Task: estimate the r2SCAN+rVV10 result for N2H4 on the bare (0001) facet of hexagonal La2O3 (adsorbed as the whole molecule, 0.83 per square nanometre).
Answer: shortest bond from adsorbate N to surface La 2.72 Å, shortest hydrogen bond (N-H···O, from the adsorbate's H to the acceptor) 2.02 Å, largest change in N-H bond length on adsorption 0.006 Å and largest change in N-N bond length on adsorption 0.001 Å